Simulation summary

Calculations on RuO2 (100) [P4_2/mnm]/NaTlO2 (10-14) [R-3m] with r2SCAN+rVV10 (remark: this method failed a lab check: work of separation) yield a separation work of 0.644 J/m².
Calculations on WSi2 (001) [I4/mmm]/PdGe (111) [Pnma] with r2SCAN+rVV10 yield a separation work of 2.78 J/m², a minimum interfacial distance of 2.29 Å and a ΔΦ (WSi2 relative to PdGe) of 0.0353 eV.